Simulation summary

HSE06 gives Cr_La in hexagonal lanthanum oxide (spin magnetic moments of 3 and 4 μB in charge states 0 and -1, respectively) (remark: other motions may carry the capture; the carrier changes its orbital on the way; one vibration describes it poorly; the host also self-traps holes; such barriers missed their lab check, and real ones can be far lower) a Marcus barrier for hole capture in charge state -1 of 0.17 eV.
HISS gives interstitial O in monoclinic ZrO2 (space group P21/c) (net spin 1 μB at charge -1 and 0 μB at charge -2) (remark: one charge is never the lowest (negative U); the host also self-traps holes; such barriers missed their lab check, and real ones can be far lower) a Marcus barrier for hole capture in charge state -2 of 0.07 eV.
HSE06 predicts that the (Mg_Si–Fᵢ) defect complex in 4H-silicon carbide (quasi-cubic Si site, spin moment 1 μB in charge state 0 and 0 μB in charge state -1) (remark: the carrier changes its orbital on the way; such barriers missed their lab check, and real ones can be far lower) has an activation barrier for capture of an electron at charge 0, Marcus model of 1.36 eV and a Marcus barrier for hole capture in charge state -1 of 0.22 eV.
HISS predicts that the (Cd_Ga–V_Ga) defect complex in wurtzite gallium nitride (M_tot = 2 μ_B at q = 0, M_tot = 3 μ_B at q = -1, metastable state at q = 0) (remark: the same atoms are lower as another defect; may be a broken-symmetry spin state; the spin is unsure; the carrier changes its orbital on the way; such barriers missed their lab check, and real ones can be far lower) has a Marcus barrier for hole capture in charge state -1 of 0.29 eV.
HISS predicts that the (Hᵢ–Oᵢ) defect complex in beta-gallium oxide (spin magnetic moments of 0 and 1 μB in charge states +1 and 0, respectively) (remark: a lower electronic state was found; one charge is never the lowest (negative U); one vibration describes it poorly; the host also self-traps holes; from an extrapolated curve; such barriers missed their lab check, and real ones can be far lower) has a Marcus barrier for hole capture in charge state 0 of 0.06 eV.
HISS gives the (Ti_Hf–V_O) defect complex in monoclinic hafnium oxide (on O bonded to 3 Hf at 2.08 Å on average, magnetization 0 μB per cell at charge +2 and 1 μB per cell at charge +1) (remark: such barriers missed their lab check, and real ones can be far lower) an activation barrier for capture of an electron at charge +2, Marcus model of 0.98 eV.
HISS predicts that Rh_In in ZB indium phosphide (spin magnetic moments of 0 and 1 μB in charge states +2 and +1, respectively) (remark: such barriers missed their lab check, and real ones can be far lower) has an activation barrier for capture of an electron at charge +2, Marcus model of 2.11 eV, a classical hole-capture energy barrier from the crossing of the configuration-coordinate curves, initial charge +1 of 0.01 eV and a Marcus barrier for hole capture in charge state +1 of 0.01 eV.
r2SCAN gives a vacancy of Si in alpha-quartz SiO2 (space group P3221) (net spin 0 μB at charge 0 and 1 μB at charge -1, in a metastable form at charge 0) (remark: may be a broken-symmetry spin state; one charge is never the lowest (negative U); the carrier changes its orbital on the way; such barriers missed their lab check, and real ones can be far lower) a Marcus barrier for hole capture in charge state -1 of 0.19 eV.